Calculated properties

Task: estimate the PBE0-D3(BJ)//ωB97X-D3(BJ) result for the gas-phase dissociative ionization e⁻ + Rh(SiH3)(CO)2 → Rh(CO)2⁺ + SiH3 + 2 e⁻ (remark: not checked against measurements; a ground state's spin is unsure).
Answer: thermochemical threshold at 0 K 10.64 eV